Formula	Space group	Theory	Result
NaLaTi2O6	Imm2	r2SCAN meta-GGA	calculated energy band gap 2.46 eV
TaCd3	Pm-3m	r2SCAN meta-GGA	density of states within about 0.2 eV of the Fermi energy 0.351 states/eV per atom; average Fermi velocity 5.604 10⁵ m/s; polycrystalline shear modulus in the Voigt-Reuss-Hill approximation 53.08 GPa; Young's modulus (Voigt–Reuss–Hill average) 137.7 GPa; elastic stiffness c11 162.5 GPa; elastic stiffness c12 88.53 GPa